First-principles data

Compound; Symmetry; Theory; Remark; Result
La₂Rh₄CuSb₃; P4̄m2; r2SCAN; -; "reflectance (450 nm) 47 %; reflectance (550 nm) 48 %; reflectance (633 nm) 49 %; reflectance (650 nm) 50 %"
LaNbNi2Sn2; Pmn21; r2SCAN; -; "electron mass (along c) 0.45 m_e; electron mass (along a) 0.79 m_e; electron mass (along b) 2.5 m_e"
Rb₂SeO₃; P321; r²SCAN + spin-orbit coupling; -; r2SCAN gap with the coupling 4.74 eV
BaSr₂CaNi; P4/mmm; r2SCAN; metallic, and in good metals electrons carry most of the heat; "bulk over shear modulus 1.76; longitudinal sound speed 3.20 km/s; transverse sound speed 1.82 km/s; mean sound speed 2.02 km/s; Debye temperature 173 K; minimum lattice thermal conductivity 0.31 W/(m K)"
FeSn3(PO4)6; R3; r²SCAN+U; -; elastic constant (C15) 0.0 GPa
Rb₂NbCl₅F; I4mm; r²SCAN+rVV10; -; "mean Bader charge (Rb) 0.88 e; mean Bader charge (Nb) 2.31 e; mean Bader charge (Cl) -0.68 e; mean Bader charge (F) -0.68 e"
TaCo₂B; P2₁/c; r2SCAN; -; "electrons per atom (filled shells, Ta 5d) 4.0; band centre from the Fermi level (filled shells, Ta 5d) -3.24 eV; electrons per atom (filled shells, Co 3d) 7.8; band centre from the Fermi level (filled shells, Co 3d) -2.50 eV; electrons per atom (filled shells, B 2p) 2.8; band centre from the Fermi level (filled shells, B 2p) -4.36 eV"
Rb₂PuAs₂O₆; P3̄m1; r²SCAN+U; -; "nearest neighbours (As–O) 1.77 Å; nearest neighbours (Pu–O) 2.24 Å; nearest neighbours (Rb–O) 3.01 Å"